DFT results

Within detailed balance with unit sticking on r2SCAN+rVV10//rev-vdW-DF2, HF adsorbed on Mo(111) (remark: the same calculation in rev-vdW-DF2 missed its lab check on binding energies) is found to have a log10(k_des/s⁻¹) at 200 °C of 7.8, a log10(k_des/s⁻¹) at 300 °C of 8.9 and a log10(k_des/s⁻¹) at 400 °C of 9.7.